First-principles data

r2SCAN gives K2Li2PbO4 (#12) a hole mass (along a) of 3.0 m_e, a hole mass (normal to the ab plane) of 4.8 m_e and a hole mass (along b) of 6.6 m_e.

r2SCAN gives LaZrS3 (#63) a unscreened plasma energy of free electrons of 2.74 eV, a least unscreened plasma energy over polarisations of 1.14 eV, a lowest plasmon of 17.39 eV, a sunlight absorbed by an opaque piece of 69 %, a daylight through a 10 nm film of 79 % and a width of hyperbolic range of 0.93 eV.

r2SCAN predicts that MgCrVS4 (#74) has an electron mass (along a) of 1.1 m_e, an electron mass (along b) of 1.4 m_e and an electron mass (along c) of 1.5 m_e.

r2SCAN gives Mn2Pd4AlSn (#166) a computed band gap of 0.00 eV.